{"compound": "a proton bound to O at the 180° domain wall on (110) in tetragonal PbTiO3", "system": "with a and b clamped to SrTiO3, charge +1, defect at (0.5, 0.5, 0) of the non-polar parent's cell, one defect per 91 Å² of wall", "method": "HSE06 on r2SCAN+rVV10 geometries", "remark": "not checked against measurements; uncorrected for its images' field, which can attract the wall", "binding energy to the wall (positive if they attract) [eV]": 0.182, "size of its energy difference between the two domains [eV]": 0.000}
{"compound": "N impurity replacing O at the 180° DW on (010) in the polar o-phase (Pca2_1) of ZrO2", "system": "same tetragonal distortion in both domains, no polar-layer offset, q = -1, defect at nonpolar parent coordinates (0.25, 0.25, 0.25), 4-coordinate O site, 54 Å² of DW per defect", "method": "HSE06 on r2SCAN+rVV10 geometries", "remark": "not checked against measurements; uncorrected for its images' field, which can attract the wall", "binding energy to the wall (positive if they attract) [eV]": 0.000, "size of its energy difference between the two domains [eV]": 0.001}